Calculated properties

According to r2SCAN+rVV10, RbV₂PS₁₀ (Pc) has a magnetization M of 0.00 μB/atom.
At the r2SCAN+U+rVV10 level, CsVBr₃ (P6₃/mmc) shows a magnetization M of 0.00 μB/atom.
According to DFT-r2SCAN, Mn₂Co (I4/mmm) has a magnetization M of 0.00 μB/atom.
According to DFT-r2SCAN, CrMn₂AlB₄ (Pmmm) has a magnetization M of 0.00 μB/atom.
At the DFT-r2SCAN level, SrNiRuAs₂ (I-4m2) shows a magnetization M of 0.10 μB/atom.
According to r2SCAN+U, La₃Al₂VO₉ (C2/m) has a magnetization M of 0.00 μB/atom.
At the DFT-r2SCAN level, Hf₂CrPt (P4/mmm) shows a magnetization M of 0.17 μB/atom.
According to r2SCAN+rVV10, Rb₂Cu₂MnTe₄ (C2/m) has a magnetization M of 0.41 μB/atom.